DFT results

Cs$_{2}$TlScI$_{6}$ (space group Fm$\bar{3}$m) | DFT (r2SCAN) | volume: 48.2 Å³ per atom
Sc$_{4}$AgC$_{2}$I (space group P$\bar{6}$m2) | r2SCAN+rVV10 | volume: 17.8 Å³ per atom
Li$_{3}$CaCu$_{2}$ (space group Cmmm) | DFT (r2SCAN) | volume: 17.8 Å³ per atom
Ba2CdWO6 (space group I4/m, No. 87) | hybrid DFT (HSE06) | volume: 14.6 Å³ per atom